Simulation summary

1. dicalcium diarsenate (P1̄): r2SCAN meta-GGA average Bader volume per Ca atom 11.9 Å3, average Bader volume per As atom 7.4 Å3, average Bader volume per O atom 14.9 Å3
2. CePu₂Rb₃Se₆ (C2/m): r2SCAN+rVV10 b-axis electron effective mass 11 m0, electron m* at 2° relative to the a axis 14 m0